DFT results

Ca3Zn2P4 [C2/m] by r²SCAN → interband ε2 (0.5 eV) 0.62, interband ε2 (0.75 eV) 0.50, interband ε2 (1 eV) 0.47, interband ε2 (1.25 eV) 0.82, interband ε2 (1.5 eV) 1.0, interband ε2 (2 eV) 2.1
Y8CN3S3 [#166] by r²SCAN → interband ε2 (3 eV) 2.7, interband ε2 (5 eV) 4.6
TmZn12 [#139] by r²SCAN → interband ε2 (3 eV) 19, interband ε2 (5 eV) 4.4
ordered Zr0.6Ti0.4 [#15] by r²SCAN → interband ε2 (0.5 eV) 65, interband ε2 (0.75 eV) 70, interband ε2 (1 eV) 51, interband ε2 (1.25 eV) 41, interband ε2 (1.5 eV) 35, interband ε2 (2 eV) 27
Hf2ZrNi2AuZn3 [#38] by r²SCAN → interband ε2 (3 eV) 13, interband ε2 (5 eV) 8.4
Ti4CrRh3 [P4/mmm] by r²SCAN → interband ε2 (3 eV) 20, interband ε2 (5 eV) 12
PdIn2 [Fddd] by r²SCAN → interband ε2 (0.5 eV) 92, interband ε2 (0.75 eV) 64, interband ε2 (1 eV) 50, interband ε2 (1.25 eV) 40, interband ε2 (1.5 eV) 28, interband ε2 (2 eV) 19
Y2InGa2 [#127] by r²SCAN → interband ε2 (3 eV) 13, interband ε2 (5 eV) 7.3